Computed values

| Compound | Case | Method | Remark | Result |
|---|---|---|---|---|
| gas-phase ion-pair formation e⁻ + SbMe2(NCO) → SbMe(NCO)⁺ + CH3⁻ + e⁻ | - | CCSD(T)//ωB97X-D3(BJ) | not checked against measurements | thermochemical threshold energy at 0 K 10.23 eV |
| thiophene adsorbed on diamond(100)-(2×1), with one H on each dimer atom | coverage 0.99 per nm², intact | r²SCAN+rVV10 | - | shortest nonbonded distance from adsorbate S to surface H 3.02 Å |
| amorphous In-Ga-Zn-O (In:Ga:Zn = 1:1:2) | O atom (neighbours Zn at 1.95 Å (which has 4 O), In at 2.18 Å (6 O), In at 2.20 Å (4 O), In at 2.23 Å (5 O); 2.85 Å from the defect) at an O vacancy holding two H (charge 0; as two H on metals; the missing O was bonded to 2 In and 2 Zn; nearest metals Zn at 1.8 Å, In at 2.2 Å, In at 2.4 Å, Zn at 3.0 Å and Ga at 3.4 Å) | r²SCAN | not checked against measurements; a learned potential made the glass; with the core hole its sign may differ | initial-state O 1s binding-energy shift (relative to its element's mean in the defect-free film) 0.50 eV; initial-state O 1s binding-energy shift (relative to the same atom without the defect) 0.24 eV |
| F-exchanged hydroxylated wurtzite ZnO(0001) (initially 5.6 bridging OH per nm², 3.7 OH per nm² converted to F) | reaction OH(surface) + 1/2 F2(g) → F(surface) + 1/2 O2(g) + 1/2 H2(g), A = 1.08 nm² per surface cell | rev-vdW-DF2//r²SCAN+rVV10 | not checked against measurements; the polar slab has an unscreened field | mean reaction energy (from zero up to this coverage) -0.66 eV |
| aqueous [WO2(OH)(H2O)3]⁺ | octahedral, singlet | B3LYP-D4/C-PCM with 12 explicit outer waters | - | mean bond length from W to oxo 1.745 Å; mean bond length from W to hydroxide 1.877 Å; mean bond length from W to water 2.189 Å; mean number of hydrogen bonds donated to the outer waters 7; mean number of hydrogen bonds accepted from the outer waters 3.5 |
| reaction Ti(N(CH3)2)2Cl2(g) + 11/6 [AlCl3]2(g) + 9/2 H2(g) → Al3Ti(s) + 2/3 AlCl3(g) + 2 CH3NCH2(g) + 11 HCl(g) | - | rev-vdW-DF2 | this method missed its lab check, putting depositions too far uphill | electronic reaction energy 15.88 eV; reaction free energy with each gas at 1 bar (200 °C) 11.15 eV; reaction free energy with each gas at 1 bar (300 °C) 10.24 eV; reaction free energy with each gas at 1 bar (400 °C) 9.35 eV |
| the gas-phase dissociation pyridine → C5H4N (SMILES [c]1ccncc1) + H | - | B2GP-PLYP-D3(BJ)//ωB97X-D3(BJ) | not checked against measurements | bond dissociation energy at 0 K 4.74 eV |
| ionizing electron–Sn(OH) collision yielding OH⁺ + Sn + 2e in the gas phase | - | ωB97M-V//ωB97X-D3(BJ) | not checked against measurements; an atom's spin-orbit lowering may be too small | thermochemical threshold energy at 0 K 16.69 eV |